Simulation summary

1. ZrSnSe₄ (space group I4̄): DD-r2SCANH calculated energy gap 2.14 eV